Calculated properties

Compound & System & Method & Remark & pre-reaction adsorption energy, negative when bound [eV] & E(product) − E(separated reactants) [eV] \\
\hline
alpha-cristobalite SiO₂ (101) surface, single silanol coverage 4.9 /nm² & reaction O-BH2* + O3 → O-BH(OOOH)* (oxidant's insertion; following O-H* + BH3 → O-BH2* + H2; the grafted B is bonded to one O of the surface), in-plane supercell area 1.63 nm² & r²SCAN+rVV10 & not checked against measurements & -0.34 & -4.32 \\